First-principles data

YNbO₄ (P2₁) was studied in PBE, where its mean interatomic distance between yttrium and its 7 nearest neighbouring atoms equals 2.316 Å.